Simulation summary

Ti_Hf in tetragonal HfIrAl₅ (P4/mmm) (1 in 4) was studied in r2SCAN meta-GGA, where its substitutional energy equals 0.18 eV.

Within HSE06 hybrid DFT, tetragonal Sr₂CuNi₃Sb₄ (P4̄m2) is found to have a DOS within ~0.4 eV of E_F of 0.389 states/eV per atom.